At the HSE06 on r²SCAN geometries level, an In atom (bonded to 5 O at 2.04 to 2.31 Å) in amorphous InGaZnO4 (cooled at 3 K/ps) (defect-free, quenched sample 7) (remark: such values missed their lab check, which had only other elements; a learned potential made the glass) shows a ¹¹⁵In NQCC (C_Q) of 308 MHz.
According to HISS, N on O's site in amorphous In2O3 (at an O site originally bonded to In at 2.04 Å, In at 2.05 Å, In at 2.10 Å, Fermi level at the conduction band minimum, against ½N2 and ½O2) (remark: a learned potential made the glass; not checked against measurements, and a related check on crystals missed; a single hole may be bound too weakly; one site in one model; may include the glass's own relaxation) has a ΔEf (charge 0) of 4.62 eV.
According to r²SCAN+rVV10//rev-vdW-DF2, the reaction MoCp(CO)* → Mo(Cp)* + CO* on Mo(110) (remark: this method puts whole depositions too far uphill; close to its periodic image, so may depend on the cell's size) has a ΔrE for separately adsorbed species of 0.62 eV.
At the HSE06 ΔSCF on r²SCAN+rVV10 geometries level, an N atom (in C12H30HfN3; bonded to 2 C and Hf, and to Hf of the surface; one of 2 alike) of the adsorbed product of the step O-H* + Hf(NEt2)4 → O-Hf(NEt2)3* + HNEt2 on surface-hydroxylated m-HfO2(-111) (2.3 OH_t and 2.3 OH_br per nm²) (coverage = 0.76/nm2) (remark: its lab check passed, but had no case like this; the product may have lower forms) shows a N 1s core-level binding energy (CLBE, from the surface's pre-adsorption vacuum level, aligned to one measured peak) of 402.97 eV.